DFT results

formula  space group  system  experiment  functional  remark  result
In<sub>5</sub>SbSe<sub>9</sub>  -  atomically thin sheet, constrained to the Bi<sub>5</sub>SbSe<sub>9</sub> lattice  -  DFT-PBEsol  -  average electron effective mass 0.36 m_e
Ga<sub>2</sub>O<sub>3</sub>  P-3m1, #164  -  Ga2O3 (β, C2/m): electron mass 0.28 m_e  DFT-PBE  doubtful: it relaxed to a cell whose proportions differ from the given one's by over 8%  average electron effective mass 0.32 m_e
Ga<sub>7</sub>N<sub>2</sub>P<sub>5</sub>  R3m, #160  +1.5% (0001) biaxial strain  -  DFT (LDA)  -  mean atomic volume 17.7 Å^3/atom
Ni<sub>3</sub>SnPbS<sub>2</sub>  R-3m, #166  +2% (0001) biaxial strain  -  DFT-PBE  -  mean atomic volume 18.0 Å^3/atom
CuBiS2  Pnma  -1.5% uniaxial strain along [100]  -  PET-OMAD-S (machine-learned potential)  -  strain energy E<sub>s</sub> 0.781 meV per atom; applied uniaxial stress (σ > 0 for tension) -0.854 GPa
Cr<sub>2</sub>SeTe  Pmn2<sub>1</sub>, #31  -  -  DFT (LDA)  -  electronic density of states near the Fermi level (within about 0.2 eV) 0.680 states/eV per atom; largest local magnetic moment (spin contribution) 3.651 μ_B
HfV<sub>2</sub>O<sub>6</sub>  C222, #21  spin-unpolarized  -  rSCAN  -  electronic density of states near the Fermi level (within about 0.2 eV) 0.670 states/eV per atom
SbTiO<sub>3</sub>  P4mm, #99  -  -  DFT-r2SCAN  not the ground state; doubtful: it includes the strain energy of another functional's geometry  formation energy from the elements -2.16 eV/atom
Ru<sub>3</sub>Ir  Pmm2, #25  +0.75% (010) biaxial strain  -  DFT-PBEsol  -  mean atomic volume 13.6 Å^3/atom
Sc<sub>7</sub>InN<sub>8</sub>  C2/m, #12  +1.5% axial strain in the [010] direction  -  DFT-PBE  -  average electron effective mass 0.30 m_e
ε-CoSi  -  pressure: 8 GPa  CoSi (FeSi type (B20), P213) at ambient pressure: a = 4.447 Å (X-ray diffraction); CoSi (cubic, P213) at ambient pressure: density 6.65 g/cm³  DFT-r2SCAN  -  length of lattice vector a 4.339 Å; density ρ 7.074 g/cc; ⟨d<sub>NN</sub>⟩ 2.274 Å; shortest Co nearest-neighbour distance 2.274 Å; maximum first-shell bond length around cobalt 2.671 Å; relative change in volume ΔV/V<sub>0</sub> -2.966 %
TiSnS<sub>4</sub>  P2/m, #10  -  -  r2SCAN+rVV10  -  frequency of the lowest Γ-point optical mode (negative values denote imaginary frequencies) -96.98 1/cm
RhCuAl<sub>4</sub>  P4/mmm, #123  -  -  SevenNet-l3i5 (machine-learned potential)  -  frequency of the lowest Γ-point optical mode (negative values denote imaginary frequencies) -59.07 1/cm
2H delafossite AgCoO<sub>2</sub>  -  +2.25% (0001) biaxial strain  -  SevenNet-0 (machine-learned potential)  -  frequency of the lowest Γ-point optical mode (negative values denote imaginary frequencies) 37.41 1/cm
γ′-Fe4C  Pm-3m  spins alternating (111) planes  -  DFT-PBE  -  electronic density of states near the Fermi level (within about 0.4 eV) 1.250 states/eV per atom; largest local magnetic moment (spin contribution) 2.962 μ_B; E − E<sub>FM</sub> (reference started ferromagnetic) 114.8 meV per Fe atom
Sr<sub>2</sub>TiNbO<sub>6</sub>  P4/mmm, #123  -2% (001) biaxial strain  -  DFT-PBE  -  length of lattice vector a 3.927 Å; c 8.104 Å; density ρ 5.475 g/cc; ⟨d<sub>NN</sub>⟩ 2.128 Å; shortest Sr nearest-neighbour distance 2.730 Å; maximum first-shell bond length around strontium 2.915 Å